First-principles data

When a free-standing (111) film of 5 cation layers cut from polar orthorhombic (Pca21) ZrO2 (polar axis c, with 4 × (O replaced by NH) on each face per 46 Å² cell) is calculated with one-shot HSE06 on r2SCAN+rVV10 orbitals and geometries (remark: this method missed its lab check; sensitive to the arrangement of H; the k-mesh can miss a band edge), the bulk-based ionization potential (IP) of the positive polar face is 5.59 eV and the E_vac − E_VBM(bulk) at the negative polar surface is 6.87 eV.

We ran one-shot HSE06 on r2SCAN+rVV10 orbitals and geometries on an unsupported 7-cation-layer HfO2 (011) slab cleaved from the antipolar Pbca phase (orientation given in the axes of a 10.0 × 5.2 × 5.0 Å cell, both faces clean) (remark: not checked against measurements; the k-mesh can miss a band edge) and found that its two-surface average ionization energy (IE) is 7.49 eV, its electron affinity E_vac − E_C (avg. of both sides) is 1.69 eV and its theoretical energy band gap (counting any surface states) is 5.80 eV.

We ran r2SCAN+rVV10 on a free-standing (011) slab of monoclinic (P21/c) Hf0.5Zr0.5O2 with 8 cation layers (clean (2×1) slab, Hf planes alternating with Zr planes) (remark: not checked against measurements; the k-mesh can miss a band edge) and found that its two-surface average ionization energy (IE) is 6.29 eV, its electron affinity E_vac − E_C (avg. of both sides) is 2.09 eV and its theoretical energy band gap (counting any surface states) is 4.21 eV.